- the reaction HI* + O* → OH* + I* on Al-terminated γ-TiAl(110): optB88-vdW//rev-vdW-DF2 (remark: not checked against measurements) reaction energy with each species adsorbed separately -0.31 eV
- alpha-Al$_{2}$O$_{3}$, Co replacing Al, N$_{defect}$ = 1E+20 cm-3, zero defect charge: PBEsol (partly with r2SCAN force constants) + T-matrix and Boltzmann transport (remark: the same calculation in r2SCAN missed its lab check) lattice thermal conductivity perpendicular to the c axis at 300 K 33.7 W/m·K, lattice thermal conductivity along the c axis at 300 K 34.3 W/m·K
- CH3NH2 adsorbed on Al/Ni-terminated NiAl(110): detailed balance with unit sticking on optB88-vdW//rev-vdW-DF2 (remark: the same calculation in rev-vdW-DF2 missed its lab check on binding energies) log10(k$_{des}$/s⁻¹) at 200 °C 5.7, log10(k$_{des}$/s⁻¹) at 300 °C 7.5, log10(k$_{des}$/s⁻¹) at 400 °C 8.7
- CN$_{4}$Si$_{2}$ [Aea2], B replacing N, site 8b, first coordination shell 1 × C, average site–C distance 1.21 Å: r2SCAN with HSE06 band edges maximum stable charge state 2 e
- the aqueous cleavage of the In-O bond of In(OH)2(H2O)-OZn(OH)(H2O)2 (a cluster model of an oxide of In, Ga, Zn or Sn, such as IGZO or ITO) by water, 3 further explicit waters, in pure water, hydrolysis: LC-ωPBE-D3(BJ)/SMD//B3LYP-D4 (remark: this method missed its lab check; the metal has fewer neighbors than in many solids, so may react far more easily than its film; the metal may hold too few waters; ωB97M-V's barriers on metals are below measured ones; forms with a further bridge, which can be much lower, were left out) free energy of activation ΔG$_{act}$ (25 °C, max. rise from reactants or any prior minimum) 39.8 kJ/mol, log10 of the reaction rate per bond in 1/s from the Eyring equation for pure water at 25 °C 5.8
- a-InGaZnO$_{4}$:O_i, at a site where it rests at charge 0 as a peroxide ion, with O bonded to In at 2.15 Å, Ga at 2.20 Å, In at 2.30 Å, and O bonded to Ga at 1.95 Å, Zn at 2.13 Å: DD-PBE0 (remark: a learned potential made the glass; not checked against measurements, and a related check on crystals missed; a single hole may be bound too weakly; one site in one model; includes a lasting rearrangement of the glass) effective U parameter (correlation energy) -1.59 eV
- 180° domain wall on (100) in polar orthorhombic (Pca21) Hf$_{0.5}$Zr$_{0.5}$O$_{2}$, with the tetragonal pattern kept and the polar layers shifted by half a cell, cations ordered in planes that alternate along a: HSE06 on r2SCAN+rVV10 geometries (remark: not checked against measurements) areal energy density of the domain wall 352 mJ/m²
- reaction MoH2Cp2* → MoHCp2* + H* on Mo(110) precovered with 11.4 H per nm², slab area 1.75 × 10⁻¹⁴ cm² per cell: RPBE//rev-vdW-DF2 E$_{TS}$ − E(gas-phase reactant) -0.64 eV